First-principles data

collision-limit rate theory on r2SCAN-D4//ωB97X-D3(BJ) run on the gas-phase protolysis In(NH2)Cl2 + NH3 → In(NH2)2Cl + HCl (remark: the same calculation in ωB97M-V missed its lab check on rates; no saddle was found, and the real rate may be far lower) finished: upper limit to log₁₀ k at 100 °C (high-pressure limit, k in cm³ molecule⁻¹ s⁻¹) = -23.5, upper limit to log₁₀ k at 200 °C (high-pressure limit, k in cm³ molecule⁻¹ s⁻¹) = -20.4, upper limit to log₁₀ k at 300 °C (high-pressure limit, k in cm³ molecule⁻¹ s⁻¹) = -18.4, upper limit to log₁₀ k at 400 °C (high-pressure limit, k in cm³ molecule⁻¹ s⁻¹) = -16.9
collision-limit rate theory on ωB97M-V//ωB97X-D3(BJ) run on the gas-phase ligand exchange MoH2(O)Cl2 + BH3 → MoH3(O)Cl + BH2Cl (remark: not checked against measurements; no saddle was found, and the real rate may be far lower; the pair may lose H2 instead) finished: upper limit to log₁₀ k at 100 °C (high-pressure limit, k in cm³ molecule⁻¹ s⁻¹) = -9.2, upper limit to log₁₀ k at 200 °C (high-pressure limit, k in cm³ molecule⁻¹ s⁻¹) = -9.2, upper limit to log₁₀ k at 300 °C (high-pressure limit, k in cm³ molecule⁻¹ s⁻¹) = -9.1, upper limit to log₁₀ k at 400 °C (high-pressure limit, k in cm³ molecule⁻¹ s⁻¹) = -9.1
collision-limit rate theory on CCSD(T)//ωB97X-D3(BJ) run on protonolysis reaction HfF4 + (CH3)3CNH2 → Hf((CH3)3CNH)F3 + HF in the gas phase (remark: the same calculation in ωB97M-V missed its lab check on rates; no saddle was found, and the real rate may be far lower) finished: upper limit to log₁₀ k at 100 °C (high-pressure limit, k in cm³ molecule⁻¹ s⁻¹) = -22.8, upper limit to log₁₀ k at 200 °C (high-pressure limit, k in cm³ molecule⁻¹ s⁻¹) = -20.1, upper limit to log₁₀ k at 300 °C (high-pressure limit, k in cm³ molecule⁻¹ s⁻¹) = -18.4, upper limit to log₁₀ k at 400 °C (high-pressure limit, k in cm³ molecule⁻¹ s⁻¹) = -17.2
collision-limit rate theory on ωB97M-V//ωB97X-D3(BJ) run on the gas-phase protolysis GaF3 + CH3CH(CH3)OH → Ga(CH3CH(CH3)O)F2 + HF (remark: this method missed its lab check on rates; no saddle was found, and the real rate may be far lower; the pair may be trapped as a complex) finished: upper limit to log₁₀ k at 100 °C (high-pressure limit, k in cm³ molecule⁻¹ s⁻¹) = -12.3, upper limit to log₁₀ k at 200 °C (high-pressure limit, k in cm³ molecule⁻¹ s⁻¹) = -12.0, upper limit to log₁₀ k at 300 °C (high-pressure limit, k in cm³ molecule⁻¹ s⁻¹) = -11.8, upper limit to log₁₀ k at 400 °C (high-pressure limit, k in cm³ molecule⁻¹ s⁻¹) = -11.7